DFT results

## InAlPSb (P3m1), neutral In vacancy, 36-atom cell, from the pure elements
r2SCAN+SOC results
remark: doubtful: it includes the strain energy of another functional's geometry
formation enthalpy: 1.0 eV

## rhombohedral La3S8Y5 (R-3m, rhombohedral), neutral lanthanum vacancy (VLa), pure-element reservoirs, 32-atom supercell
HSE results
remark: doubtful: it includes the strain energy of another functional's geometry
formation enthalpy: 1.5 eV

## CaRh2Ge2 (P4/nmm), neutral Rh vacancy (5-fold site), 30-atom cell, from the pure elements
r²SCAN results
formation enthalpy: 1.4 eV

## monoclinic CoFeP4 (P2/m, monoclinic), neutral phosphorus vacancy (VP) (next to 1 Co, 2 Fe and 1 P), pure-element reservoirs, 24-atom supercell
r²SCAN results
remark: doubtful: it includes the strain energy of another functional's geometry
formation enthalpy: 2.9 eV